Task: estimate the SevenNet-0 (machine-learned potential) result for Ag3Ga2InTe6 (C2, No. 5).
Answer: transverse sound velocity vt of the polycrystalline aggregate 1.377 km/s and θD^el 144.3 K

Q: What does optB88-vdW give for Al3P2As (Imm2) (+1.5% biaxial strain in the (100) plane)?
A: The mean atomic volume is 22.1 Å³ per atom.

Q: What does MACE-MPA-0 (machine-learned potential) give for Ge3Y (Cmcm, No. 63) (ε_biax = +2.4% in the (010) plane, all other strains zero) (remark: without LO-TO splitting)?
A: The highest phonon wavenumber at q = 0 (without LO–TO splitting) is 185 1/cm.

Q: What does r2SCAN+D4 give for Al2InN3 (P3m1, No. 156) ((10-10) in-plane biaxial strain of +0.75%)?
A: The mean high-frequency relative permittivity is 5.177 and the static refractive index n(0) averaged over directions is 2.275.